Computed values

| Formula | Functional | Remark | Reaction barrier referenced to the separately adsorbed reactants [eV] |
|---|---|---|---|
| the reaction H2* + F* → HF* + H* on Mo(110) | optB88-vdW//rev-vdW-DF2 | the same calculation in rev-vdW-DF2 missed its lab check; probably too high; only an estimate, as no saddle converged | 0.79 |
| cyclo[C(CC)CHCHCHCHCH]* + O* → cyclo[C(CC)CCHCHCHCH]* + OH* on Ru(10-15) | r2SCAN+rVV10//rev-vdW-DF2 | the same calculation in rev-vdW-DF2 missed its lab check | 1.70 |
| *CCHCHCHC + *O → *CCHCCHC + *OH on Ni(111) | rev-vdW-DF2 | this method missed its lab check; a much lower path may exist | 1.99 |
| reaction Ir(EtCp)(CO)2* + O* → Ir(cyclo[C(CHCH3)CHCHCHCH])(CO)2* + OH* on Ir(111) | optB88-vdW//rev-vdW-DF2 | the same calculation in rev-vdW-DF2 missed its lab check | 1.20 |
| *RhCl(PF3)2 + *Al → *Rh(PF3)2 + *AlCl on Rh(111) | optB88-vdW//rev-vdW-DF2 | the same calculation in rev-vdW-DF2 missed its lab check | 0.00 |